Computed values

Task: estimate the r2SCAN+rVV10 result for the reaction GeH3CH3(g) → GeH2CH3* + H* (dissociative adsorption) at neighbouring atoms of two dimers in one row (bare Si and bare Si) on clean silicon (001) surface with a 2×1 reconstruction (2.36 nm² cell) (remark: not checked against measurements).
Answer: reactant adsorption energy (negative if bound) -0.64 eV and E_rxn at the most stable site found (product vs. separated reactants) -2.32 eV

Task: estimate the rev-vdW-DF2//r2SCAN+rVV10 result for the etch step (*O)3SiF + CF4(g) → (*O)2SiF2 + *OCF3 (CF4 breaking the Si-O back bond) on α-cristobalite SiO2(101) at a single-silanol coverage of 4.9 groups/nm² (1.63 nm² cell) (remark: not checked against measurements).
Answer: E_ads of the reactant (negative if bound) -0.17 eV and E(product) − E(separated reactants) 0.50 eV

Q: What does HSE06-D3(BJ)//r2SCAN+rVV10 with a ωB97M-V cluster correction give for the etch step (*Ge)(*GeH)(*Si)Si(OH) + H2O(g) → (*GeH)(*Si)Si(OH)2 + *GeH (H2O breaking the Si-Ge back bond) on H-terminated Si0.5Ge0.5(100)-(2×1) with one H per dimer atom (at the Si that starts bonded to O at 1.66, Si at 2.36, Ge at 2.40 and Ge at 2.47 Å, whose 2.40 Å bond breaks, 1.22 nm² cell) (remark: not checked against measurements; one random arrangement of the alloy)?
A: The E_ads of the reactant (negative if bound) is -0.47 eV and the E(product) − E(separated reactants) is -0.21 eV.